Simulation summary

| crystal | case | method | remark | free energy of the pre-reaction complex with respect to the isolated reactants at 25 °C [kJ mol⁻¹] | Gibbs free energy at 25 °C of adduct intermediate Int1 referenced to the infinitely separated reactants [kJ mol⁻¹] | G_rel of the 2nd TS (H transfer, 25 °C, reference: reactants at infinite separation) [kJ mol⁻¹] | Gibbs free energy of the second intermediate (adduct) relative to the separated reactants at 25 °C [kJ mol⁻¹] | free energy at 25 °C of the third activated complex (cleavage of the Si-N bond) with the separated reactants taken as zero [kJ mol⁻¹] | Gibbs free energy change from the separated reactants to the product complex at 25 °C [kJ mol⁻¹] |
|---|---|---|---|---|---|---|---|---|---|
| SiF3-N(SiH3)2 + H2O reaction in aqueous solution (Si–N cleavage, silicon nitride cluster model) | neat H₂O, associative path, 3 added explicit H₂O | r²SCAN-D4/SMD//B3LYP-D4 | this method missed its lab check | 24.0 | -1.1 | 19.4 | -1.8 | 5.8 | -27.2 |